| compound | case | method | remark | on-site IFC along the stiffest principal axis (rest of the lattice fixed) [eV/Å²] | on-site force constant along the intermediate principal axis (all other atoms fixed) [eV/Å²] | minimum principal value of the onsite force-constant tensor Φ_ii (all other atoms clamped) [eV/Å²] | harmonic zero-point energy difference (H minus D) [meV] |
|---|---|---|---|---|---|---|---|
| rhombohedral perovskite lanthanum aluminate | Hᵢ-Hf_Al pair, charge +1, C1 symmetry, atom: the defect's H, with 1 O, 1 Hf and 2 La as neighbours | r²SCAN | may depend on the cell's size and k-points | 4.58 | 3.96 | 2.28 | 52 |